DFT results

## Al in #225, in tension along [221], other stresses relaxed
r²SCAN results
spacing of the Al-Al neighbours stretched most by the load at 0% strain in tension: 2.820 Å
spacing of the Al-Al neighbours stretched most by the load at 1% strain in tension: 2.845 Å
spacing of the Al-Al neighbours stretched most by the load at 2.5% strain in tension: 2.883 Å
spacing of the Al-Al neighbours stretched most by the load at 5% strain in tension: 2.949 Å
spacing of the Al-Al neighbours stretched most by the load at 7.5% strain in tension: 3.019 Å
spacing of the Al-Al neighbours stretched most by the load at 10% strain in tension: 3.096 Å